Computed values

r²SCAN predicts that Al2SrSb2O7 in R32, #155 (remark: signs depend on the cell's orientation) has an ionic contribution to the Pockels coefficient r11 of 0.00 pm/V and an ionic contribution to the Pockels coefficient r41 of 0.44 pm/V.